Calculated properties

| compound | space group | system | theory | result |
|---|---|---|---|---|
| Sc2TiNbGe2 | P-4m2 | (001) facet, 7.3 Å film | DFT (r2SCAN) | near-Fermi-level density of states (DOS, window half-width ≈ 0.2 eV) 0.503 states/eV per atom |
| La2Pt3InGe4 | P-4m2 | - | rev-vdW-DF2 | near-Fermi-level density of states (DOS, window half-width ≈ 0.4 eV) 0.330 states/eV per atom |